| Formula | Case | Theory | Remark | ε(+1/0) − E_VBM, 4H-SiC [eV] |
|---|---|---|---|---|
| threefold-coordinated C atom with one dangling bond and three Si neighbours, near the interface between SiO₂ and the polar (0001) and (000-1) faces of 4H-SiC (model no. 3) | interface 2 (SiO₂ on the carbon face, (0001̄), of 4H-SiC), 0.9 Å into the 4H-SiC | HSE06 | one site in one model; one charge is only metastable; this method failed its lab check | -0.14 |